Calculated properties

compound; space group; case; theory; remark; result
monoclinic HfO2; P21/c; Co on Hf's site, net spin 3 μB at charge +2 and 2 μB at charge +1, in a metastable form at charge +1; HSE06; "the same atoms are lower as another defect; the spin is unsure; a real capture probably passes through an excited state; the host also self-traps holes; from an extrapolated curve; such barriers missed their lab check, and real ones can be far lower"; activation barrier for capture of a hole at charge +1, Marcus model 0.08 eV
Si; -; substitutional boron complexed with nickel in an interstitial position, total spin moment of 1 μB in the 0 charge state and 0 μB in the -1 charge state; DD-r²SCAN; "other motions may carry the capture; such barriers missed their lab check, and real ones can be far lower"; nonradiative electron capture barrier in the Marcus approximation, charge state 0 before capture 1.10 eV
4H-CSi; -; vacancy on the carbon sublattice, at the k site of C, total magnetic moment 0 μ_B for q = 0 and 1 μ_B for q = -1; DD-r²SCAN; "a lower electronic state was found; one charge is never the lowest (negative U); the carrier changes its orbital on the way; such barriers missed their lab check, and real ones can be far lower"; "nonradiative electron capture barrier in the Marcus approximation, charge state 0 before capture 0.00 eV; activation barrier for capture of a hole at charge -1, Marcus model 1.75 eV"
GaN; -; rhenium-on-gallium substitution, total spin moment of 1 μB in the +3 charge state and 2 μB in the +2 charge state; DD-r²SCAN; such barriers missed their lab check, and real ones can be far lower; "nonradiative electron capture barrier in the Marcus approximation, charge state +3 before capture 2.44 eV; classical barrier for hole capture at charge state +2 (configuration-coordinate diagram) 0.00 eV; activation barrier for capture of a hole at charge +2, Marcus model 0.00 eV"
β-Si3N4; P63/m; interstitial C, net spin 2 μB at charge 0 and 1 μB at charge -1; DD-r²SCAN; "other motions may carry the capture; such barriers missed their lab check, and real ones can be far lower"; nonradiative electron capture barrier in the Marcus approximation, charge state 0 before capture 0.89 eV
quartz (O₂Si); P3₂21; vacancy on the silicon sublattice, total spin moment of 0 μB in the -2 charge state and 1 μB in the -3 charge state; HISS; "a lower electronic state was found; an unsure charge correction; one vibration describes it poorly; from an extrapolated curve; such barriers missed their lab check, and real ones can be far lower"; nonradiative electron capture barrier in the Marcus approximation, charge state -2 before capture 0.16 eV